Computed values

Formula  Case  Method  Remark  Calculated mean energy of the Sn p level in the gap (above the valence band edge) [eV]  Calculated bottom of the Sn p level in the gap (above the valence band edge) [eV]  Calculated top of the Sn p level in the gap (above the valence band edge) [eV]  Sn p gap-state occupancy [%]  Share on Sn of the Sn p level in the gap [%]
4H-SiC (space group P6₃mc) in which Sn replaces 2.08% of the C atoms (1.0×10²¹ cm⁻³)  neutral dopant in a periodic supercell, hexagonal site with 4 Si neighbors, undoped r2SCAN lattice parameters, 3m site symmetry, without SOC  r2SCAN  not checked against measurements; another form is close in energy, and other methods may prefer it; the valence band edge is ill-defined  0.62  0.46  0.78  100  32